First-principles data

According to r²SCAN+U, MgAl4V3B4O16 (space group P21/m, monoclinic) has a largest site-resolved magnetic moment of 2.25 Bohr magnetons, a net magnetization of 0.00 T and a lowest energy among non-FM spin configurations, referenced to FM of -14 meV per magnetic atom.
At the r²SCAN+rVV10 level, TlFeO2 (space group P21, monoclinic) shows a largest site-resolved magnetic moment of 3.51 Bohr magnetons, a net magnetization of 0.00 T and a lowest energy among non-FM spin configurations, referenced to FM of -389 meV per magnetic atom.
At the r2SCAN level, Cs5BaMg6Mn6Bi12 (space group Pmm2) shows a largest site-resolved magnetic moment of 4.38 Bohr magnetons, a net magnetization of 0.29 T, an absolute spin polarisation at the Fermi level of 100 % and a lowest energy among non-FM spin configurations, referenced to FM of 54 meV per magnetic atom.
At the r2SCAN level, CuGe2O5 (space group Pmma, orthorhombic) shows a largest site-resolved magnetic moment of 0.70 Bohr magnetons, a net magnetization of 0.00 T and a lowest energy among non-FM spin configurations, referenced to FM of -31 meV per magnetic atom.